Q: What does HISS give for zirconium on the aluminum site near the interface of a-ZrO2 on a-Al2O3 (within a-Al2O3, 1.0 Å beyond interface 1, first shell of 5 O) (remark: one site in one model; shallow levels aren't counted)?
A: The stable charge with the Fermi level at the VBM of amorphous ZrO2 is 1 e and the stable charge with the Fermi level at the CBM of amorphous ZrO2 is -1 e.

Q: What does TASK give for an O vacancy near the interface of amorphous ZrO2 on amorphous SiO2 (2.0 Å into the amorphous ZrO2 from interface 2, at a site bonded to 3 Zr) (remark: one site in one model; shallow levels aren't counted; a lower structure may be missing)?
A: The stable charge with the Fermi level at the VBM of amorphous ZrO2 is 2 e and the stable charge with the Fermi level at the CBM of amorphous ZrO2 is 0.00 e.